According to PBE+D3(BJ), Ga2TeSe in P-3m1 (+3.6% biaxial strain in the (0001) plane) has an out-of-plane strain ε_⊥ for the (0001) orientation of -2.375 %.
At the DFT-PBE level, Ga2NP in P3m1 (biaxial ε_∥ = -2%, (0001) plane) shows an out-of-plane strain ε_⊥ for the (0001) orientation of 0.935 %.